DFT results

HSE06+D3 predicts that triclinic C16H12N8Se2 (P-1, triclinic) (at 3 GPa) has a longest distance from H to its first shell of neighbours of 1.082 Å and a change in volume of -14.48 %. r2SCAN predicts that monoclinic C4H4As8 (P21/c, monoclinic) (at 8 GPa) has a longest distance from H to its first shell of neighbours of 1.085 Å and a change in volume of -25.58 %. HSE06+D3 gives monoclinic C4H3N3 (Pc, monoclinic) (+1.5% uniaxial strain along [001]) a longest distance from H to its first shell of neighbours of 1.077 Å and a mean transverse strain of -0.508 %. r²SCAN+D3(BJ) predicts that C8H7Cl4N2O2 (P21/m) (at 1.5 GPa) has a longest distance from H to its first shell of neighbours of 1.090 Å and a change in volume of -6.987 %.